Calculations on an isolated slab with 4 metal-atom layers built from bulk ferroelectric Pca21 ZrO2 in the (101) orientation (polarization along c, per 37 Å² cell: 3 H2O on each side, 1 H⁺ removed from the positive side and added to the negative side) with one-shot HSE06 on r2SCAN+rVV10 orbitals and geometries (remark: not checked against measurements; the bare film is only metastable) yield a cumulative H2O adsorption energy per cell on the initially bare film (negative if energetically favoured) of -7.661 eV.
Calculations on an unsupported (100) nanosheet comprising 6 cationic layers of orthorhombic Pbcn-Hf0.5Zr0.5O2 (indices defined for lattice constants 4.9, 5.7, 5.2 Å, hafnium and zirconium occupying alternate planes, double-sided adsorption with 1 H2O per side in a 30 Å² cell) with LDA on r2SCAN+rVV10 geometries (remark: the same calculation in r2SCAN+rVV10 missed its lab check; the bare film is only metastable) yield a binding energy per adsorbed H2O relative to the pristine film (negative for favorable binding) of -2.225 eV.